DFT results

Calculations on a freestanding (101)-oriented tetragonal Hf0.5Zr0.5O2 (P42/nmc) thin film with a thickness of 5 cation layers (Miller indices referred to a 3.6 × 3.6 × 5.2 Å cell, alternating Hf and Zr planes, 1 O each replaced by 2 Cl per surface per 45 Å² cell) with r²SCAN+rVV10 (remark: not checked against measurements) yield a mean bond length of Cl bound to 1 cation (at the surface) of 2.40 Å, a mean Bader charge of Cl bound to 1 cation (at the surface) of -0.64 e, a mean bond length of Cl bound to 3 cations (at the surface) of 2.78 Å, a mean Bader charge of Cl bound to 3 cations (at the surface) of -0.70 e, a mean bond length of O bound to 3 cations (at the surface) of 2.15 Å and a mean Bader charge of O bound to 3 cations (at the surface) of -1.33 e.